## La2YGaN [P4/mmm]
r2SCAN meta-GGA results
plasma energy ħω_p: 3.11 eV
√⟨v_F²⟩: 4.65 ×10⁵ m/s
figure of merit ρ0λ: 23.9 ×10⁻¹⁶ Ω m²
plasma frequency along the direction where it is lowest: 3.11 eV
maximum plasma energy ħω_p: 3.12 eV
ρ × λ (best axis): 23.4 ×10⁻¹⁶ Ω m²

## CaAu6Ga [P4/mmm]
r2SCAN meta-GGA results
3d-projected local density of states at the Fermi level per eV per calcium atom: 0.27
5d-projected local density of states at the Fermi level per eV per gold atom: 0.089
4s-projected local density of states at the Fermi level per eV per gallium atom: 0.095
4p-projected local density of states at the Fermi level per eV per gallium atom: 0.57

## Ni4PdIn [F-43m]
r2SCAN meta-GGA results
3d-projected local density of states at the Fermi level per eV per nickel atom: 0.84
4d-projected local density of states at the Fermi level per eV per palladium atom: 0.32
5s-projected local density of states at the Fermi level per eV per indium atom: 0.076
5p-projected local density of states at the Fermi level per eV per indium atom: 0.20

## AuIn [Pnma]
r2SCAN meta-GGA results
nearest-neighbour Au–In distance: 2.81 Å

## Fe3NiB2 [Fmm2]
r2SCAN meta-GGA results
g(EF): 0.36 per eV per atom

## Ba2Pt3AgZn4 [P-4m2]
r2SCAN meta-GGA results
CIELAB lightness L*: 78
redness (a*): 3
CIELAB yellow-blue coordinate b*: 4
CIELAB chroma: 4

## ScMnZn4 [F-43m]
r2SCAN meta-GGA results
CIELAB lightness L*: 80
redness (a*): 4
CIELAB yellow-blue coordinate b*: 5
CIELAB chroma: 6

## AgHg2PO4 [Pbam]
r2SCAN meta-GGA results
electron effective mass for density of states calculations: 0.39 m_0
effective density of states in the conduction band at 300 K: 6.2e+18 per cm³
energy distance from the lowest conduction band to the next: 1.15 eV
mh*: 0.65 m_0
mdh*: 0.65 m_0
300 K effective density of valence-band states NV: 1.3e+19 per cm³

## BaMo6Te3S3 [P-6]
r2SCAN+rVV10 results
solar absorptance of an opaque sample: 60 %
luminous transmittance of a 10 nm thick film: 28 %
hyperbolic bandwidth: 0.44 eV
average imaginary part of the interband relative permittivity (800–2500 nm): 1.6

## RaBe2As2 [I4/mmm]
r2SCAN shifted to the HSE06 gap results
n∞: 3.11
high-frequency relative permittivity: 9.66
RI at 589 nm: 3.32
zero-frequency electronic birefringence Δn(0): 0.133
Δn(589 nm): 0.228
photon energy hν at the 1 per micron onset of direct absorption: 1.04 eV

## PaPtCu [P63/mmc]
r2SCAN meta-GGA results
average imaginary part of the interband relative permittivity (800–2500 nm): 35

## Rh2MnIn [Fm-3m]
r2SCAN meta-GGA results
Rh 4d orbital occupancy per atom: 8.5
centre of gravity of the occupied Rh 4d states with respect to the Fermi energy: -2.33 eV
Mn 3d orbital occupancy per atom: 5.4
centre of gravity of the occupied Mn 3d states with respect to the Fermi energy: -2.85 eV
In 5s orbital occupancy per atom: 1.2
centre of gravity of the occupied In 5s states with respect to the Fermi energy: -6.46 eV

## MgAg2Au8 [C2/m]
r2SCAN meta-GGA results
V/N: 17.4 Å3/atom

## MnRhPdZn [F-43m]
r2SCAN meta-GGA results
real part of the dielectric constant at a wavelength of 633 nm: 0.76
optical dielectric constant (imaginary part, 633 nm): 22

## 1T-tantalum diselenide
r2SCAN+rVV10 results
bulk modulus B: 44 GPa
experiment: TaSe2 (phase not stated): bulk modulus 44 GPa

## Na2HgSiS4 [I-4]
r2SCAN+rVV10 results
nearest-neighbour Si–S distance: 2.13 Å
nearest-neighbour Hg–S distance: 2.55 Å
nearest-neighbour Na–S distance: 2.67 Å

## La3NiInS7 [P63]
r2SCAN shifted to the HSE06 gap results
index of refraction at 589 nm for light polarized perpendicular to the c-axis: 2.56
refractive index along the c axis at 589 nm: 2.61

## KBaGdWO6 [F-43m]
r2SCAN meta-GGA results
electron effective mass m*: 0.62 m_0

## Pb4GeTeS4 [R3m]
r2SCAN+rVV10 results
enthalpy of formation: -0.52 eV per atom

## Rb3Gd(BO3)2 [P-3m1]
r2SCAN meta-GGA results
300 K effective density of valence-band states NV: 2.1e+20 per cm³
energy separation to the next valence band of the same spin: 0.13 eV
depth of the opposite-spin valence-band top below the VBM: 0.00 eV

## PaHfMoO6 [P-31c]
r2SCAN+U results
average Bader volume of Pa: 15.8 Å3
average Bader volume of Hf: 10.1 Å3
average Bader volume of Mo: 13.5 Å3
average Bader volume of O: 13.1 Å3

## PdCu6Au5 [Immm]
r2SCAN meta-GGA results
shear modulus: 47.2 GPa
Young's modulus: 129 GPa
Poisson's ratio σ: 0.37
density: 14.3 g/cm3
bulk modulus (K): 161 GPa
universal anisotropic index: 1.0

## MgRh3Zn4 [P4/mmm]
r2SCAN meta-GGA results
CIELAB lightness L*: 81
redness (a*): 0.00
CIELAB yellow-blue coordinate b*: 7
CIELAB chroma: 7

## CaBe2Ge2-type TbIr2Si2
r2SCAN meta-GGA results
g(EF): 0.44 per eV per atom